First-principles data

4H-silicon carbide, Cl incorporated on the C sublattice, 4H polytype, charge 0, spin 1/2, on the hexagonal site of C, about Cs symmetry, nucleus: C with 4 Si at 1.88 to 1.89 Å, 4.38 Å from the atom with the most spin by DD-PBE0 on HSE06 geometries -> ¹³C isotropic hyperfine parameter a_iso 22.3 MHz, dipolar part of the ¹³C hyperfine interaction, (A∥ − A_iso)/2 1.58 MHz, ∫(ρ↑ − ρ↓) dV over the atom's Voronoi cell 0.017 electrons